First-principles data

Within r2SCAN meta-GGA, CrI₂O₇ (Cmcm) is found to have a net spin moment of 0.2 μB/atom.
Within DFT (PBEsol), CrTaNb₂N₄ (R-3m) (using the TiTaNb₂N₄ cell parameters) (remark: doubtful) is found to have a net spin moment of 0.3 μB/atom.
Within DFT (PBE), Fe2CoNi (P2/m) is found to have a net spin moment of 1.8 μB/atom.
Within r2SCAN meta-GGA, Ca₃NiO₄F (I4/mcm) is found to have a net spin moment of 0.0 μB/atom.